| formula | case | method | remark | core-level In 3d5/2 binding energy (from the vacuum level of the adsorbate-free surface, calibrated to one measured line) [eV] |
|---|---|---|---|---|
| fluorinated bixbyite In2O3(111) with a bridging fluorine density of 3.4 × 10¹⁴ cm⁻² | surface In atom (bonded to 5 O, and to O of the adsorbate; 1.5 Å below the adsorbate-free surface's top heavy atom; one of 2 alike) beside reacted HCOOH (split into CHO2 (on In) and H (on O)), coverage 0.56 × 10¹⁴ cm⁻² | PBEsol ΔSCF on r²SCAN+rVV10 geometries | its lab check passed, but had no case like this; its calibration, in a metal, may not carry over; other products may be lower | 450.08 |
| clean (110) surface of InP | surface In atom (bonded to 3 P, and to Cl of the adsorbate; 0.2 Å below the adsorbate-free surface's top heavy atom) beside reacted SiH2Cl2 (split into ClH2Si (on P) and Cl (on In)), coverage 0.68 × 10¹⁴ cm⁻² | r²SCAN ΔSCF on r²SCAN+rVV10 geometries | its lab check passed, but had no case like this; its calibration, in a metal, may not carry over; other products may be lower | 449.30 |